Simulation summary

| compound | theory | remark | result |
|---|---|---|---|
| isolated Co adatom on Co(0001) carrying one I atom per four surface atoms | r2SCAN+rVV10 | not checked against measurements; the added element's arrangement is assumed | ΔE_hop, easy direction 0.240 eV |
| lone Mo adatom on the Cr-alloyed Ta(110) surface, with Cr in 25% of top-layer sites | RPBE | not checked against measurements; the added element's arrangement is assumed | ΔE_hop, easy direction 1.470 eV; activation barrier for atomic exchange between the adatom and the surface layer 0.928 eV |
| lone Ru adatom on the Pb-alloyed Cu(111) surface, with Pb in 25% of top-layer sites | r2SCAN+rVV10 | not checked against measurements; the adatom is metastable, as it's lower once it enters or rearranges the surface; functionals disagree on its spin; the added element's arrangement is assumed | ΔE_hop, easy direction 0.738 eV; activation barrier for atomic exchange between the adatom and the surface layer 1.150 eV |
| individual Cu atom on the (211) surface of W | RPBE | the same calculation in r2SCAN+rVV10 missed its lab check on barriers | ΔE_hop, easy direction 0.296 eV; hopping diffusion barrier along the second easiest direction 0.675 eV |
| a single Ru adatom on Ru(0001), with a full layer of H in fcc hollows | RPBE | the same calculation in r2SCAN+rVV10 missed its lab check on barriers; the adatom is metastable, as it's lower once it enters or rearranges the surface; it has partly or wholly broken a bond of the surface; functionals disagree on its spin | ΔE_hop, easy direction 0.388 eV |
| adsorbed Ru monomer on Mo(110) with a quarter monolayer of Ru alloyed into the top layer | PBEsol | not checked against measurements; the added element's arrangement is assumed | ΔE_hop, easy direction 0.884 eV |
| single Mn adatom on θ-TaN(0001), with a full layer of NH in the places of the next N | rev-vdW-DF2 | the same calculation in r2SCAN+rVV10 missed its lab check on barriers; an idealized termination | ΔE_hop, easy direction 0.852 eV |
| Ru adatom on bare InP(110) | HSE06//r2SCAN+rVV10 | the same calculation in r2SCAN+rVV10 missed its lab check on barriers; the adatom is metastable, as it's lower once it enters or rearranges the surface; it may sink or react before it hops; it lies within the top layers, so is no ordinary adatom | ΔE_hop, easy direction 0.382 eV; hopping diffusion barrier along the second easiest direction 1.081 eV |
| individual Mo atom on the (100) surface of Au | PBEsol | the same calculation in r2SCAN+rVV10 missed its lab check on barriers; the adatom is metastable, as it's lower once it enters or rearranges the surface; functionals disagree on its spin | ΔE_hop, easy direction 1.024 eV; activation barrier for atomic exchange between the adatom and the surface layer 0.126 eV |